When the gas-phase oxidative addition RhCp(CO) + HI → RhHCpI(CO) is calculated with ωB97X-D3(BJ), the interatomic distance of the former I–H bond in the product is 2.84 angstrom, the Mayer bond order of the broken I-H bond in the product is 0.03, the product Rh-I bond length (bond formed by the reaction) is 2.60 angstrom, the Rh-I Mayer BO (bond formed, product) is 0.91, the product Rh-H bond length (bond formed by the reaction) is 1.54 angstrom and the Rh-H Mayer BO (bond formed, product) is 0.85.
When the reaction Al(CH3CH(CH2)CH3)I* → Al(CH3CH(CH2)CH3)* + I* on Al-terminated Al3Ta(110) is calculated with harmonic transition-state theory on RPBE//rev-vdW-DF2 (remark: no saddle was found on the path), the log₁₀ of the forward rate constant k_f (s⁻¹) at 200 °C is 10.9, the log₁₀ of the forward rate constant k_f (s⁻¹) at 300 °C is 11.4, the log₁₀ of the forward rate constant k_f (s⁻¹) at 400 °C is 11.7 and the log10(k_rev/s⁻¹) at 300 °C, per site at unit coverages is 13.1.
We ran RPBE//rev-vdW-DF2 on the reaction Ru(tmm)(CO)3(g) + 11/3 O3(g) → Ru(s) + 4 CO2(g) + 3 CO(g) + 3 H2O(g) (tmm: trimethylenemethane) (remark: this method missed its lab check, putting depositions too far uphill) and found that its reaction energy (electronic) is -25.97 eV, its thermodynamic driving force as ΔG of reaction at 200 °C, each gas at 1 bar is -29.55 eV, its thermodynamic driving force as ΔG of reaction at 300 °C, each gas at 1 bar is -30.30 eV and its thermodynamic driving force as ΔG of reaction at 400 °C, each gas at 1 bar is -31.03 eV.
We ran LAK on r2SCAN geometries on an O atom (bonded to 1 Ga and 3 Zn; 3.70 Å from the defect) at interstitial H (charge -1; as H on metal; nearest metals Zn at 1.6 Å, Zn at 1.8 Å, Ga at 2.8 Å, Ga at 2.9 Å and Ga at 3.1 Å) in amorphous gallium-zinc oxide (1:2 Ga:Zn) (remark: such values missed their lab check; a learned potential made the glass; usually not the lowest form at this charge) and found that its ¹⁷O QCC (C_Q) is -3.73 MHz.
When a Ru-on-B substitution in cubic BN (in the q = +1 charge state) is calculated with PBEsol (remark: from a small supercell, whose images affect the defect strongly), the onsite force constant Φ_ii of the ruthenium atom along any direction is 36.2 eV/Å².
When one Ar atom in amorphous hydrogenated silicon carbonitride (a-SiCN:H) containing 39 at.% hydrogen (Si₃₆N₂₂C₂₈H₅₄ model) (lowest-energy site in one cell, centered 2.36 Å from the nearest atom of the pristine glass, shortest contact Ar–H 2.39 Å) is calculated with r2SCAN+rVV10 (remark: not checked against measurements; the glass is a bond-switching model), the binding energy of the dissolved species in the host (free gas as zero, negative if bound) is -0.11 eV and the change in zero-point energy on dissolution is 0.02 eV.
We ran rev-vdW-DF2//r2SCAN+rVV10 on the reaction AsH3(g) → AsH2* + H* (dissociative adsorption) at two bonded surface atoms (bare Si and bare Si) on otherwise H-covered Si(110) (1.25 nm² cell) (remark: r2SCAN+rVV10 missed its lab check on barriers) and found that its activation energy from the adsorbed state is 0.46 eV, its E_TS − E(separated reactants) is -0.23 eV and its activation energy for the back reaction is 2.09 eV.
When Al on Zn's site near the interface of amorphous HfO2 on amorphous InGaZn4O7 (0.1 Å into the amorphous InGaZn4O7 from interface 1) is calculated with HSE06 (remark: one site in one model; shallow levels aren't counted), the stable charge state q for any E_F in the a-InGaZn₄O₇ gap is 1 e.
When a bilayer of MoSSe (Se-Mo-S from the bottom) on MoSSe (S-Mo-Se from the bottom) sliding from AbA BcB to AbA CaC stacking (sites lettered from the bottom, anions in capitals) is calculated with LDA (remark: not checked against measurements), the shear domain-wall energy per unit length in the FK model is 1.005 eV/nm, the Frenkel-Kontorova tensile soliton energy is 1.607 eV/nm and the width of a tensile stacking boundary according to the Frenkel-Kontorova model is 5.97 nm.
We ran scalar-relativistic r2SCAN on the isolated neutral N–Cs diatomic system (lowest electronic state found, unrestricted calculation) and found that its ⟨S²⟩ at 0.5 Å is 0.00, its ⟨S²⟩ at 0.6 Å is 0.56, its ⟨S²⟩ at 0.7 Å is 0.00, its ⟨S²⟩ at 0.8 Å is 0.00, its ⟨S²⟩ at 0.9 Å is 0.00 and its ⟨S²⟩ at 1 Å is 0.00.
We ran ωB97M-V//ωB97X-D3(BJ) on the TiCl₃⁺ + F + 2e⁻ channel in electron ionization of gaseous TiFCl₃ (remark: not checked against measurements) and found that its 0 K thermochemical limit for the reaction is 14.44 eV.
When the Fe-P pair (Fe_Ga–P_N) in GaN (charge +1, C3v symmetry, local vibrational mode: the highest of 2, mainly a stretch of Fe-P, in a phonon gap) is calculated with r2SCAN, the KE(defect P)/KE(mode) is 0.71, the kinetic energy distribution (KED) fraction for one iron atom 2.16 Å from the defect's phosphorus is 0.21 and the tilt of the defect P atom's oscillation direction away from the c-axis is 3 °.